Computed values

HoMoO4Br in C2/m by r2SCAN+rVV10 -> D_calc 5.57 g/cm3, decomposition energy (negative if stable) -36 meV per atom
Sc2GeSe4 in Fd-3m, Bi_Se defect by the study of a defect (r2SCAN+rVV10, against HSE06's band edges) -> defect formation energy E_f (EF at midgap, most favorable chemical potentials) 2.19 eV